We ran r2SCAN on RbBa3SbO6 in R-3c, rhombohedral and found that its modulus of the barium nuclear quadrupole coupling e²Qq/h is 113 MHz, its highest zero-field quadrupole resonance frequency of the Ba nuclei is 56.4 MHz, its electric field gradient V_zz at Sb is 0.57 ×10²¹ V/m², its asymmetry parameter of the electric field gradient at Sb is 0.00, its modulus of the antimony nuclear quadrupole coupling e²Qq/h is 7.52 MHz and its highest zero-field quadrupole resonance frequency of the Sb nuclei is 2.25 MHz.
When Cs2RbGe2Br7 in C2/m, monoclinic is calculated with r2SCAN+rVV10, the modulus of the rubidium nuclear quadrupole coupling e²Qq/h is 1.82 MHz, the highest zero-field quadrupole resonance frequency of the Rb nuclei is 0.923 MHz, the electric field gradient V_zz at Ge is -2.05 ×10²¹ V/m², the asymmetry parameter of the electric field gradient at Ge is 0.99, the modulus of the germanium nuclear quadrupole coupling e²Qq/h is 9.69 MHz and the highest zero-field quadrupole resonance frequency of the Ge nuclei is 1.48 MHz.
When MnAuZn in P-62m, hexagonal is calculated with r2SCAN, the modulus of the zinc nuclear quadrupole coupling e²Qq/h is 11.7 MHz and the highest zero-field quadrupole resonance frequency of the Zn nuclei is 3.52 MHz.
We ran r2SCAN on Ti3Nb3GeSi2 in P-62m, hexagonal and found that its modulus of the niobium nuclear quadrupole coupling e²Qq/h is 23.1 MHz, its highest zero-field quadrupole resonance frequency of the Nb nuclei is 3.78 MHz, its electric field gradient V_zz at Ge is -6.66 ×10²¹ V/m², its asymmetry parameter of the electric field gradient at Ge is 0.00, its modulus of the germanium nuclear quadrupole coupling e²Qq/h is 31.6 MHz and its highest zero-field quadrupole resonance frequency of the Ge nuclei is 5.26 MHz.